First-principles data

With SOGGA, we obtain for La6Ni2In2SbS13 in P3 (remark: not the ground state; doubtful: the cell's symmetry or starting geometry may have kept it from a lower structure) a calculated energy gap between occupied and unoccupied states of 0.000 eV.
With DFT-r2SCAN, we obtain for a neutral palladium-on-platinum antisite (next to 1 Ni, 7 Pd and 4 Pt) in Pt4Pd3Ni intermetallic in C2/m (32-atom supercell, referenced to the pure elements) an energy of formation of 0.0 eV.
Calculations on a (11-20) slab of Ca2LaBiO6 (calcium lanthanum bismuth oxide) in R-3 (slab thickness = 6.0 Å) with HISS+SOC yield an E_vac − E_CBM of 3.5 eV.
With DFT-HSE06, we obtain for the neutral lanthanum vacancy in LaScSn6 intermetallic in P4/mmm (32-atom supercell, referenced to the pure elements) (remark: doubtful: it includes the strain energy of another functional's geometry) an energy of formation of 2.6 eV.
With DFT-HSE06, we obtain for Cd6MgZnS6Se2 in Fmm2 an E_f of -0.9 eV/atom.
With BLYP, we obtain for the CsO4Br (001) surface in I41/amd (slab thickness = 14.8 Å) a calculated lowest direct band-gap energy E_dir of 3.773 eV.
With MACE-MPA-0 (machine-learned potential), we obtain for IrPtNi2Al4 intermetallic in I4mm a V/N of 13 A^3/atom.
Calculations on a neutral Si vacancy (site 2 of 4) in TiSi2C3 in Cm (48-atom cell, from the pure elements) with r²SCAN-L (remark: doubtful: it includes the strain energy of another functional's geometry) yield an energy of formation of 5.1 eV.
Calculations on CaLa4Te5 (calcium lanthanum telluride) in I4/mmm with DFT-HSE06 yield a calculated E_gap of 0.0 eV.
Calculations on the neutral aluminum vacancy in Y3CuAl3Ge2 (yttrium copper aluminum germanide) in P31m (27-atom supercell, referenced to the pure elements) with DFT-r2SCAN yield an energy of formation of 1.5 eV.
Calculations on a (100) slab of LaCuIrGe2 (lanthanum copper iridium germanide) in I-4m2 (slab thickness = 6.3 Å) with DFT-PBEsol yield a work function φ of 3.6 eV.
Calculations on the MgAg2GeSe4 (100) surface in I-4 (slab thickness = 11.9 Å) with HISS yield a calculated E_gap of 2.1 eV.
With DFT-PBEsol, we obtain for Li2CdSiS3Te in Cm a unit cell dimension a of 8.066 Å, a cell length b of 7.829 Å, a lattice parameter c of 6.810 Å, a density ρ of 3.535 g/cm³, a mean nearest-neighbour (NN) spacing of 2.300 Å and a mean nearest-neighbour (NN) distance of sulfur for a coordination number of 4 of 2.386 Å.
Calculations on a substitutional scandium impurity at the titanium site in L12 TiPt3 in Pm-3m (1 out of 8) with DFT-PBEsol (remark: doubtful) yield a substitutional energy of -1.2 eV.
With DFT-HSE06, we obtain for NaLaHf2O6 (sodium lanthanum hafnium oxide) in Imm2 a unit cell dimension a of 5.772 Å, a cell length b of 8.051 Å and a lattice parameter c of 5.715 Å.
Calculations on the (001) surface of ScAu2Si in Cmcm (6.9 Å film) with DFT-HSE06 yield a D(E) averaged from about 0.2 eV below to about 0.2 eV above EF of 0.453 states/eV per atom.